Task: estimate the r2SCAN+rVV10 result for RbGaAl2I8 (P-3).
Answer: V/N 42 Å^3/atom

Task: estimate the r2SCAN meta-GGA result for GdHTe (P-6m2).
Answer: effective mass of holes in the a–b plane 0.24 mₑ and mh* along c 1.8 mₑ

Q: What does r2SCAN meta-GGA give for Ce3PuO8 (Cmmm)?
A: The Pu spin moment magnitude (with SOC) is 3.42 μ_B and the total spin magnetization with SOC is 3.84 μB per formula unit.

Task: estimate the r2SCAN+SOC result for LiEu2(CN2)I3 (Fd-3m).
Answer: orbital moment μL of Eu for spins parallel to the a axis -0.015 μ_B